compound  system  theory  remark  result
the aqueous cleavage of the Sn-O bond of Sn(OH)3-OSn(OH)3 (a cluster model of SnO2) by acetic acid  3 further explicit waters, etchant at 1 mol/L, a path on which the metal first binds the new group  ωB97M-V/C-PCM//B3LYP-D4  this method missed its lab check; the metal has fewer neighbors than in many solids, so may react far more easily than its film; the metal may hold too few waters; ωB97M-V's barriers on metals are below measured ones; forms with a further bridge, which can be much lower, were left out  Gibbs free energy of activation ΔG‡ at 25 °C for the greatest climb from the reactants or any previously reached minimum 51.5 kJ/mol; log₁₀(k_TST/s⁻¹) per bond (25 °C, [etchant] = 1 M) 3.8
oxidation of the SiGe model compound Si(GeH₃)F₂–H at the Si–H bond with HO₂⁻ in aqueous solution  extra explicit H2O: 3, etchant: 1 mol/L, path: alternative to lowest found, mechanism: multistep oxidation  PBE0-D3(BJ)/SMD//B3LYP-D4  this method missed its lab check; rough, as a constrained structure stands in for a saddle  Gibbs free energy of activation ΔG‡ at 25 °C for the greatest climb from the reactants or any previously reached minimum 53.3 kJ/mol
cleavage of the Al–N bond by H₃PO₄ in water for the Al(OH)₂(H₂O)-NHAl(OH)₂(H₂O) cluster model of AlN  3 additional explicit water molecules, 1 M etchant, pathway in which the metal first binds the incoming group  ωB97M-V/SMD//B3LYP-D4  this method missed its lab check; the metal has fewer neighbors than in many solids, so may react far more easily than its film; the metal may hold too few waters; ωB97M-V's barriers on metals are below measured ones; forms with a further bridge, which can be much lower, were left out  Gibbs free energy of activation ΔG‡ at 25 °C for the greatest climb from the reactants or any previously reached minimum 54.6 kJ/mol; log₁₀(k_TST/s⁻¹) per bond (25 °C, [etchant] = 1 M) 3.2
breaking of the Si–Cl bond in SiCl(OH)₂-Cl by aqueous OH⁻  direct reaction in 1 M etchant without forming an adduct, 3 extra explicit solvent waters  ωB97M-V/SMD//B3LYP-D4  this method missed its lab check  Gibbs free energy of activation ΔG‡ at 25 °C for the greatest climb from the reactants or any previously reached minimum 47.2 kJ/mol; log₁₀(k_TST/s⁻¹) per bond (25 °C, [etchant] = 1 M) 4.5
the aqueous cleavage of the Si-O bond of SiF3-OSi(NH2)3 (a cluster model of silicon oxynitride) by HF2⁻  3 further explicit waters, etchant at 1 mol/L, associative path  LC-ωPBE-D3(BJ)/SMD//B3LYP-D4  this method missed its lab check  Gibbs free energy of activation ΔG‡ at 25 °C for the greatest climb from the reactants or any previously reached minimum 63.4 kJ/mol; log₁₀(k_TST/s⁻¹) per bond (25 °C, [etchant] = 1 M) 1.7
aqueous cleavage of the Si-N bond of Si(NH2)2(OH)-NHSiH3 (a cluster model of silicon nitride) by HO2⁻ (keeping its O-O bond)  3 extra explicit H2O, [etchant] = 1 M, associative alternative to the lowest pathway found  LC-ωPBE-D3(BJ)/SMD//B3LYP-D4  this method missed its lab check; ωB97M-V's Si-N barriers are far below those from measured etch rates  Gibbs free energy of activation ΔG‡ at 25 °C for the greatest climb from the reactants or any previously reached minimum 47.5 kJ/mol
acid hydrolysis of the Si–N bond in the silicon nitride cluster model Si(OH)₂F-NHSiH₃ by H₃O⁺ in aqueous solution  with 3 extra explicit water molecules and 1 M etchant, via an associative route  LC-ωPBE-D3(BJ)/SMD//B3LYP-D4  this method missed its lab check; ωB97M-V's Si-N barriers are far below those from measured etch rates  Gibbs free energy of activation ΔG‡ at 25 °C for the greatest climb from the reactants or any previously reached minimum 53.4 kJ/mol; log₁₀(k_TST/s⁻¹) per bond (25 °C, [etchant] = 1 M) 3.4
Si nitride Si-N bond cleavage by H₂F₃⁻ (Si(OH)₃-NHSiH₃ cluster, aqueous phase)  with 3 extra explicit water molecules and 1 M etchant, via an associative route  ωB97M-V/C-PCM//B3LYP-D4  this method missed its lab check; ωB97M-V's Si-N barriers are far below those from measured etch rates  Gibbs free energy of activation ΔG‡ at 25 °C for the greatest climb from the reactants or any previously reached minimum 59.5 kJ/mol; log₁₀(k_TST/s⁻¹) per bond (25 °C, [etchant] = 1 M) 2.4